Crystal  Space group  System  Theory  Remark  Result
hydroxylated rutile SnO₂(110) slab, 4.7 terminal OH and 4.7 μ-OH per nm²  -  O atom (in C2H6GaO; bonded to H and Ga; accepting an H bond from O, donating an H bond to O) of the adsorbed product of the step O-GaEt2* + H2O → O-GaEt(OH)* + C2H6 (earlier: GaEt3 binds at O-H and loses Et as C2H6), coverage 0.78 per nm²  PBEsol ΔSCF on r2SCAN+rVV10 geometries  its lab check passed, but had no case like this; the product may have lower forms  BE(O 1s) relative to E_vac of the surface prior to adsorption (single-line experimental calibration) 536.49 eV; O 1s relative binding energy (substrate line set to zero) 0.55 eV
hafnium zirconate  P1̄  Sr-for-Hf substitution, an ordered alloy  r²SCAN  this charge state isn't settled  Sr–O nearest-neighbour bond length for charge +2 2.31 Å; off-center displacement of Sr (charge state +2) 0.79 Å